amorphous phase of InGaZnO4 (3 K/ps quench), H atom (neighbours Zn at 1.70 Å (which has 4 O), In at 1.82 Å (4 O); nearest O at 2.44 and 2.82 Å) at an O vacancy holding one H (charge 0; as H on metal; the missing O was bonded to 2 In, 1 Ga and 1 Zn; nearest metals In at 1.6 Å, Ga at 2.3 Å, Zn at 2.3 Å, In at 2.4 Å and Ga at 3.4 Å)
functional: LAK on r2SCAN geometries
remark: a learned potential made the glass; it may ionize in a larger cell; this form is never the stable one in HSE06
net s spin on the atom (in its PAW sphere): 0.026 electrons